First-principles data

β-trisilicon tetranitride (#176), Cd_{Si} center, spin-1/2 center with charge -1, near-Cs symmetry by HSE06 -> net spin on all the Cd atoms 0.01 electrons, net spin on all the N atoms 0.98 electrons, net spin on all the Si atoms 0.01 electrons
alpha-quartz silicon(IV) oxide (#154), Cd_{Si} center, q = +1, S = 3/2, approximately C1 symmetry by HSE06 (remark: a lower, rearranged state exists) -> net spin on all the Cd atoms 0.00 electrons, net spin on all the O atoms 3.00 electrons, net spin on all the Si atoms -0.01 electrons